DFT results

Be₂Al₃GaO₈ (space group #6) by MACE-MPA-0 (machine-learned potential) → transverse speed of sound in a polycrystal 4.423 km/s, elastic Debye temperature 665.3 K
FeNiB, thin (010)-oriented layer, ~8 Å thick ({100} of the parent tetragonal lattice), outermost Fe replaced by Mn by DFT (PBE) → net moment 0.95 μB per atom